Calculated properties

According to PET-OMAD-S (machine-learned potential), orthorhombic bismuth fluoride (-4.5% biaxial strain in the (001) plane) has an energy relative to the unstrained cell of 21.46 meV/atom and a mean in-plane stress, positive in tension of -5.287 GPa. At the HSEsol level, Mo2 S3 Se1 in P3m1 (+1.5% uniaxial strain along [1-100]) (remark: doubtful: it includes the strain energy of another functional's geometry) shows an energy relative to the unstrained cell of 5.157 meV/atom. According to MACE-MPA-0 (machine-learned potential), Li2 Mn1 Nb1 O4 in Imma (-0.75% biaxial strain in the (010) plane) has an energy relative to the unstrained cell of 0.704 meV/atom and a mean in-plane stress, positive in tension of -1.435 GPa. According to PBE, LiNbO3-type lithium tantalate (+1.5% uniaxial strain along [11-20], other dimensions held) has an energy relative to the unstrained cell of 1.599 meV/atom and a uniaxial stress, positive in tension of 3.132 GPa. According to PET-MAD-S 1.6 (machine-learned potential), NiTi in P21/m (-3% biaxial strain in the (010) plane) has an energy relative to the unstrained cell of 12.67 meV/atom and a mean in-plane stress, positive in tension of -5.092 GPa. At the PET-OMat-S (machine-learned potential) level, corundum-type V2O3 in R-3c (+3% uniaxial strain along [0001]) shows an energy relative to the unstrained cell of 5.177 meV/atom and a uniaxial stress, positive in tension of 5.428 GPa. According to PET-OMat-S (machine-learned potential), Ba1 O6 Pb1 Zr2 in P4/mmm (+3% uniaxial strain along [110]) has an energy relative to the unstrained cell of 8.334 meV/atom and a uniaxial stress, positive in tension of 5.956 GPa. According to PET-MAD-S 1.6 (machine-learned potential), sodium orthostannate in P-1 (-1.5% uniaxial strain along [001]) has an energy relative to the unstrained cell of 0.547 meV/atom and a uniaxial stress, positive in tension of -0.771 GPa. According to PBEsol, silicon dioxide in Ama2 (-1% biaxial strain in the (100) plane) has an energy relative to the unstrained cell of 0.906 meV/atom and a mean in-plane stress, positive in tension of -0.578 GPa. According to SevenNet-0 (machine-learned potential), Al2 Cd1 Se2 Te2 in C2 (-1.5% biaxial strain in the (001) plane) has an energy relative to the unstrained cell of 2.511 meV/atom and a mean in-plane stress, positive in tension of -0.911 GPa. According to HSE06, cuprous aluminum chloride in P2/m (-1.2% uniaxial strain along [100]) (remark: doubtful: it includes the strain energy of another functional's geometry) has an energy relative to the unstrained cell of 2.643 meV/atom. According to PBEsol, Ge1 Mg2 O6 Sn1 in Cm (-1.5% biaxial strain in the (100) plane) has an energy relative to the unstrained cell of 3.603 meV/atom and a mean in-plane stress, positive in tension of -3.069 GPa. According to GFN1-xTB (tight binding), FeSi-type cobalt monosilicide (+2.4% biaxial strain in the (111) plane) has an energy relative to the unstrained cell of 10.46 meV/atom and a mean in-plane stress, positive in tension of 5.648 GPa. According to PBEsol, ZrTi2Nb2N5 in R3m (-2.4% uniaxial strain along [0001]) has an energy relative to the unstrained cell of 5.144 meV/atom and a uniaxial stress, positive in tension of -6.571 GPa. According to PBE+D3(BJ), Bi2Sb2STe5 in Pm (+4.5% uniaxial strain along [100]) has an energy relative to the unstrained cell of 9.009 meV/atom and a uniaxial stress, positive in tension of 2.042 GPa. According to PET-OMat-S (machine-learned potential), Fe2Co2PdNi3 in Pmm2 (+1.5% shear strain between [100] and [010]) has an energy relative to the unstrained cell of 1.005 meV/atom and a shear stress of 1.860 GPa. At the SevenNet-l3i5 (machine-learned potential) level, TiWN2 in P-6m2 (+2% biaxial strain in the (0001) plane) (remark: doubtful: it relaxed to a cell whose proportions differ from the given one's by over 8%) shows an energy relative to the unstrained cell of 11.64 meV/atom and a mean in-plane stress, positive in tension of 9.654 GPa. At the r²SCAN level, Bi2 Hf1 Sb4 Sr1 in P4/mmm (+2% biaxial strain in the (001) plane) (remark: doubtful: it includes the strain energy of another functional's geometry) shows an energy relative to the unstrained cell of -3.578 meV/atom. According to CHGNet 0.3.0 (machine-learned potential), baddeleyite-type TaNO (-3.6% uniaxial strain along [001], other dimensions held) has an energy relative to the unstrained cell of 13.35 meV/atom and a uniaxial stress, positive in tension of -10.04 GPa. At the PET-OMAD-S+D3(BJ) (machine-learned potential) level, MoSSe in P-6m2 (+3.6% biaxial strain in the (0001) plane, other dimensions held) shows an energy relative to the unstrained cell of 36.08 meV/atom and a mean in-plane stress, positive in tension of 8.614 GPa. At the PBEsol level, B2 C1 S1 in R3m (+2.4% biaxial strain in the (11-20) plane, other dimensions held) shows an energy relative to the unstrained cell of 11.62 meV/atom and a mean in-plane stress, positive in tension of 8.250 GPa. At the Tersoff (force field) level, CSi7 in Cm (-1.5% biaxial strain in the (001) plane) shows an energy relative to the unstrained cell of 4.409 meV/atom and a mean in-plane stress, positive in tension of -2.784 GPa. According to SevenNet-l3i5+D3(BJ) (machine-learned potential), B4 zinc(II) oxide (+1.8% shear strain between [0001] and [11-20]) has an energy relative to the unstrained cell of 0.424 meV/atom and a shear stress of 0.620 GPa. At the GFN1-xTB (tight binding) level, As1 In2 P1 in R3m (+1.2% biaxial strain in the (11-20) plane) shows an energy relative to the unstrained cell of 2.136 meV/atom and a mean in-plane stress, positive in tension of 1.077 GPa.